Calculated properties

With rMS-RPBEl, we obtain for orthorhombic Na2KAsO4 (#23) (with the lattice vectors of KAg2AsO4) a calculated band gap of 3.79 eV.
Calculations on infinite-layer CuSrO2 (#123) with LAK yield an atomic volume of 13.7 Å³/atom.
With HSE06, we obtain for monoclinic SnFeLaBaO6 (#7) (remark: not the ground state) a Debye temperature from elastic constants of 476.1 K.
With r2SCAN, we obtain for alpha-UH2O4 (biaxially strained by +3% in the (100) plane) an ε(0) of 9.3.